DFT results

Hf2Si2O5N2 in the amorphous state, reaction Hf-N + NH3 → Hf-NH2 + H-N of one molecule with one Hf-N bond, pre-reaction complex at one representative 2.33 Å Hf–N bond, attacked Hf coordinated by 6 O and 1 N, leaving N by 1 Si and 3 Hf at 90°, 101° and 114° to that bond / r2SCAN+rVV10 (remark: a learned potential made the glass; other bonds change too) / distance from the attacked Hf to the leaving N 3.41 Å / distance from the attacked Hf to the molecule's N 4.10 Å / distance from the molecule's N to the transferred H 1.02 Å / distance from the leaving N to the transferred H 4.66 Å
Mo3Al8 [C2/m, #12], carbon interstitial, angle between the a and c axes of 101° / RPBE (remark: not checked against measurements) / formation energy relative to that of C's most stable site (extreme Al-rich limit, where a native defect costs no energy) 0.00 eV / formation energy relative to that of C's most stable site (extreme Mo-rich limit, where a native defect costs no energy) 0.00 eV / formation energy relative to that of C's most stable site (chemical potentials midway between their two extremes) 0.00 eV
HfO2 [Pca21, #29], hydrogen interstitial adjacent to the oxygen self-interstitial, 0 charge state, S = 1/2, symmetry close to C1 / HSE06 (remark: this charge is never the stable one; the electron may be partly the host's own) / net spin on all the H atoms 0.00 electrons / net spin on all the Hf atoms -0.03 electrons / net spin on all the O atoms 1.02 electrons
bare Mo(110), ordered monolayer of the phosphonic acid C18H39O3P (R-PO(OH)2 → RPO3* + H2, R = octadecyl) / optB88-vdW on rev-vdW-DF2 geometries (remark: this kind of calculation missed its lab check) / packing density with the lowest energy per molecule (out of 3.58, 4.09 and 4.77) 3.58 molecules/nm²
gaseous Cu(NMe2)2⁺, cation of: bis(dimethylamido)copper / ωB97M-V//ωB97X-D3(BJ) (remark: a ground state's spin is unsure; spin-contaminated) / ground-state spin multiplicity 1
aqueous complex formation ([Pt(H2O)4]^2+ + C3H2O4^2- = [Pt(C3H2O4)(H2O)2] + 2 H2O), ligand, in any protonation state: malonate / ωB97M-V/SMD//B3LYP-D4 with 12 explicit outer waters plus a DLPNO-CCSD(T) correction found without them (remark: the same calculation in ωB97M-V/SMD missed its lab check; the method's mean absolute error on like measurements is 2.3 log units) / log10 of the binding constant at 25 °C 13.0
unimolecular decomposition of CHFBr2(g) to CHBr2(g) and F(g) / r2SCAN-D4//ωB97X-D3(BJ) (remark: not checked against measurements) / bond dissociation energy at 0 K 4.48 eV
aqueous conversion of [VO(H3SiO4)(OH)2] (tetrahedral, singlet, ligand bound by 1 O, protonated at O ×3) to [VO2(H3SiO4)(H2O)3] (octahedral, singlet, ligand bound by 1 O, protonated at O ×3), balanced by liquid water; ligand, in any protonation state: silicate / LC-ωPBE-D3(BJ)/SMD//B3LYP-D4 with no outer waters (remark: not checked against measurements) / standard Gibbs energy change at 25 °C 43.8 kJ/mol
InP [F-43m, #216], CTB on (111), rotational twin, out-of-plane strain of −3%, with the work done against the resulting stress, held constant, included, one boundary per 36 Å / TASK on r2SCAN geometries (remark: not checked against measurements) / computed band gap without the fault 1.834 eV
reaction Mo((CH3)3CN)2(HN(CH3)2)(NH)* → Mo((CH3)3CN)2(NH)* + HN(CH3)2* on Mo/N-terminated β-Mo2N(001) / rev-vdW-DF2 (remark: this method missed its lab check) / activation barrier from the adsorbed reactant 0.29 eV
Os2Al3 [I4/mmm], randomly placed Os atoms on Al sites, 6.0 per 100 lattice sites, or 10% of the Al sites, begun with parallel moments, atoms at rest, averaged over directions / LDA + Kubo-Greenwood on PBEsol geometries (remark: not checked against measurements; over 15% unsure, as the sampled cells differ) / residual resistivity of one spin channel alone (spin parallel to the starting moments) 410 μΩ cm / residual resistivity of one spin channel alone (spin antiparallel to the starting moments) 410 μΩ cm
Ru(CH3CH(CH2)CH3)Cl3* dissociation to RuCl3* and CH3CH(CH2)CH3* on Al-terminated RuAl(100) / harmonic transition-state theory on optB88-vdW//rev-vdW-DF2 (remark: the same calculation in rev-vdW-DF2 missed its lab check on barriers; a bond is so stretched that an adsorbate may be little more than its pieces) / log10 of the backward rate constant in s⁻¹ (300 °C, per site at unit coverages) 3.7
C [Fd-3m], Ge on C's site, neutral / HSE06 (partly with r2SCAN force constants) + T-matrix and Boltzmann transport (remark: the same calculation in r2SCAN missed its lab check) / threshold defect concentration (lowering the lattice thermal conductivity at 300 K by 10%) 1.3e+18 cm⁻³ / threshold defect concentration (lowering the lattice thermal conductivity at 300 K by 50%) 2.1e+19 cm⁻³
single gas-phase pair of neutral He and Co atoms, collision treated classically, repulsive wall only, lowest state found, as a function of relative translational energy / scalar-relativistic MP2 (remark: not checked against measurements; less sure, as one determinant describes the pair poorly) / momentum-transfer cross section (at 100 eV) 1.12 Å² / momentum-transfer cross section (at 300 eV) 0.548 Å² / momentum-transfer cross section (at 1000 eV) 0.221 Å² / momentum-transfer cross section (at 3000 eV) 0.0776 Å²
CHC adsorbed on Ru(0001) with an O precoverage of 11.8 nm⁻², A = 1.02 nm² / rev-vdW-DF2 (remark: this method missed its lab check on clean surfaces) / formation energy (against CH4(g) and H2(g)) 3.64 eV / change in adsorption energy from the clean surface (positive if weaker) 1.81 eV
amorphous SiO2 with 4.1 OH per nm², reaction Si(OH)(OtBu)3 → C12H27O4Si* + H* (by O-H scission, opening one of the surface's Si-O bonds; Si(OH)(OtBu)3 = tris(tert-butoxy)(hydroxy)silane), 1.45 nm² cell / r2SCAN+rVV10 (remark: one patch of a glass that a learned potential made; the slab has a lower form) / H-O distance at the transition state (a bond that the reaction forms) 1.24 Å / O-Si distance at the transition state (a bond that the reaction forms) 1.78 Å / O-H distance at the transition state (a bond that the reaction breaks) 1.16 Å / O-Si distance at the transition state (a bond that the reaction breaks) 1.85 Å / lower bound on the transition state's imaginary frequency 971 cm-1 / zero-point correction to the transition-state energy (relative to the separated reactants) -0.06 eV
gaseous SnH(vinyl), name: hydrido(vinyl)tin / ωB97X-D3(BJ) / Sn-H distance (center to ligand) 1.769 Å / Sn-C distance (center to ligand) 2.150 Å / C-Sn-H angle 95 degrees
CoSi2 [Fm-3m, #225], [100](001) slip, 1.29 Å between the planes across the cut, 3% out-of-plane compressive strain, constant-stress enthalpy including the work done against the normal load / PBEsol on r2SCAN geometries (remark: not checked against measurements) / unstable stacking fault energy (relaxed only along the normal) 2282 mJ/m²
P21/c monoclinic phase of HfO2 with B dopants at 12.5% of cation sites and charge-neutralizing O vacancies at 3.12% of sites, no applied stress, one SQS realization with cell contents Hf28B4O62 / r²SCAN (remark: not checked against measurements) / computed band gap (counting any defect levels) 4.52 eV
a-InGaZnO4 (low density, 5.24 g/cc), Zn atom (neighbours O at 1.91, 1.94 and 1.95 Å; nearest metal Ga at 3.02 Å; 3.47 Å from the defect) at interstitial H (charge +1; as a hydroxyl; nearest metals Zn at 2.6 Å, Zn at 2.6 Å, In at 2.8 Å, In at 2.9 Å and Ga at 3.2 Å) / r²SCAN (remark: such values missed their lab check; a learned potential made the glass) / quadrupole coupling C_Q of ⁶⁷Zn 46.4 MHz / field-gradient asymmetry η 0.40
amorphous Ta2O5 with 4.7 OH per 100 Å² of surface, reaction Ru(tmm)(CO)3 → Ru(tmm)(CO)2* + CO (Ru(tmm)(CO)3 = tricarbonyl(trimethylenemethane)ruthenium) at a full inhibitor layer of acetic acid (bound by AcOH + OH* → C2H3O2* + H2O; 3.9 per nm²), less one molecule per cell,, 1.27 nm² surface unit cell, gas-phase pressure of 10 Pa / transition-state theory on rev-vdW-DF2//r2SCAN+rVV10 (remark: not checked against measurements; from a constrained structure, not a true saddle; one patch of a glass that a learned potential made; the slab has a lower form; with estimated vibrations) / log10 of the rate constant of the reaction from the adsorbed state in s⁻¹ (250 °C) -6.8
β-Si3N4 [P63/m, #176], carbon dopant on a silicon site adjacent to a phosphorus dopant on a silicon site, charge -3, C1 symmetry, local vibrational mode: the highest of 5 found about its light atoms, mainly a stretch of N-P / r²SCAN (remark: the defect has a further local mode, which wasn't calculated; further local modes may be missing) / share of the mode's kinetic energy (on an N 1.53 Å from the defect's P) 0.79 / share of the mode's kinetic energy (on the defect's P) 0.13
gas-phase dissociative ionization e⁻ + GaMeI2 → GaI2 + CH3⁺ + 2 e⁻ / r2SCAN-D4//ωB97X-D3(BJ) (remark: not checked against measurements) / thermochemical threshold energy at 0 K 12.87 eV
the reaction NHN* → N2* + H* on N/Ti-terminated TiN(100) / harmonic transition-state theory on RPBE//rev-vdW-DF2 (remark: the saddle is mainly another motion than the bond's breaking) / log10 of the forward rate constant in s⁻¹ (200 °C) 9.4 / log10 of the forward rate constant in s⁻¹ (300 °C) 10.2 / log10 of the forward rate constant in s⁻¹ (400 °C) 10.7 / log10 of the backward rate constant in s⁻¹ (300 °C, per site at unit coverages) 1.4